titanium disilicide (Fddd, #70), freestanding (111) thin film (t = 0.87 nm), axes labelled so that a is shortest and c longest, 14-layer slab, both surfaces Si-terminated, cut plane 0.28 Å above the next Si layer, 4.4 N atoms/nm² in an ordered overlayer on the upper surface by RPBE on rescaled r2SCAN geometries (remark: this method missed its lab check on elements' work functions) → electron work function W, mean of the top and bottom sides 4.74 eV
Ru2Si (Pnma, #62), free-standing [100] nanowire (d = 0.61 nm), 12 atoms/cell, cell formula Ru8Si4 by DFT (r2SCAN) (remark: this method missed its lab check on elements' work functions; magnetic here, unlike the bulk, perhaps spuriously; counted from a Fermi level inside its gap) → workfunction ϕ 4.55 eV
initially bare ZrN(100), after adsorbing 1.2 H per nm², 0.84 nm² cell by r2SCAN+rVV10 → electronic work function 3.07 eV, work function change relative to the unmodified surface 0.79 eV
CH3 adlayer on the Ir(100) surface, simulation cell of 1.19 nm² in the surface plane by rev-vdW-DF2 (remark: at best metastable in rev-vdW-DF2; a forced packing, past saturation) → φ (coverage 13.4 nm⁻²) 4.48 eV, layer-averaged Bader charge of the adsorbates at a surface density of 13.4 nm⁻² -0.13 e
gold dialuminide (Fm-3m, #225), freestanding (100) thin film (t = 2.9 nm), 19-layer slab, Al-terminated on both sides by DFT (r2SCAN) (remark: this method missed its lab check on elements' work functions) → workfunction ϕ 4.28 eV
OsAl (Pm-3m, #221), free-standing [100] nanowire (d = 0.96 nm), 16 atoms/cell, cell formula Al8Os8 by PBEsol on rescaled r2SCAN geometries (remark: this method missed its lab check on elements' work functions; partly reconstructed from the ideal cut) → workfunction ϕ 4.25 eV
adlayer of CH3C on the Al termination of NiAl(100), simulation cell of 1.0 nm² in the surface plane by rev-vdW-DF2 → φ (coverage 7.0 nm⁻²) 3.83 eV, layer-averaged Bader charge of the adsorbates at a surface density of 7.0 nm⁻² -1.96 e, φ (coverage 8.0 nm⁻²) 3.89 eV, layer-averaged Bader charge of the adsorbates at a surface density of 8.0 nm⁻² -1.98 e
O adsorbed on clean Ta(110), coverage 19.6 nm⁻², lateral cell area of 0.92 nm² by RPBE//r2SCAN+rVV10 (remark: a rebuilt layer, which a real surface needn't reach; r2SCAN+rVV10 missed its lab check on level shifts) → electronic work function 3.92 eV, work function change relative to the unmodified surface -0.72 eV